Simulation summary

DFT-LDA gives Zn at the Nb position in rhombohedral KNbO₃ (space group R3m) (1 out of 7) a net spin moment of the cell of 1.002 μB and a largest spin moment on one atom of 0.064 μB.
TASK gives Ca₂P₃Rh₇Sc (space group I-4m2) a density of states within about 0.4 eV of the Fermi level of 0.512 states/eV per atom.
HSE06 hybrid DFT gives the neutral Hg self-interstitial in Hg₅S₆Zn (space group P3m1) (36-atom supercell, referenced to the pure elements) (remark: doubtful: it includes the strain energy of another functional's geometry) a formation energy of 1.80 eV.
HSE06+D3 predicts that an atomically thin sheet of AlGaSSe (space group P3m1) (4-layer slab) has a calculated smallest direct gap of 1.867 eV.
r²SCAN+D3(BJ)-ATM gives MgSc₅Zn₄(110) (space group P4/mmm) (9.3 Å thick film) a surface energy of 1.56 J/m².
SevenNet-0 (machine-learned potential) predicts that the (101) surface of GdFe2B2 (space group I4/mmm) (6.7 Å film) has a surface energy of 1.85 J/m².
GGA-PBEsol predicts that a (110) slab of Ba₃Ge₄Pd₂ (slab thickness of about 8 Å, indexed in the ordered cell, Pd atoms nearest the surface replaced with Ni) has a work function of 3.11 eV.
r2SCAN meta-GGA gives La₃Pb₄Ru₄Si₄Y (space group Cm) a formation energy of -0.73 eV per atom.
PET-OMat-S (machine-learned potential) predicts that As at the Bi position (site 3 of 3) in BiO₄Te (space group P1) (1 out of 8) (remark: doubtful: the cell isn't fully relaxed) has a substitution energy of 0.50 eV.
GGA-PBEsol predicts that a neutral Se-on-Ag antisite defect in Ag₂RaSe₄Sn (space group I222) (32-atom supercell, referenced to the pure elements) has a formation energy of 0.61 eV.
SevenNet-0 (machine-learned potential) gives Ga at the Si position in β-K2SO4-type Ba₂O₄Si (1 out of 4) a substitution energy of 5.41 eV.
HISS gives Cd₂Cs₂Po₂S(010) (space group C2/m) (7.1 Å thick film) an electron affinity of 2.64 eV.